Task: estimate the r²SCAN result for Ba7GaB6O18 in R-3, No. 148.
Answer: rms displacement along one axis at 0 K (Ba) 0.040 Å, rms displacement along one axis at 0 K (Ga) 0.040 Å, rms displacement along one axis at 0 K (B) 0.055 Å and rms displacement along one axis at 0 K (O) 0.063 Å

Task: estimate the r²SCAN+rVV10 result for Sr2Mg2Sb3 in C2/m.
Answer: rms displacement along one axis at 0 K (Sr) 0.046 Å, rms displacement along one axis at 0 K (Mg) 0.061 Å and rms displacement along one axis at 0 K (Sb) 0.040 Å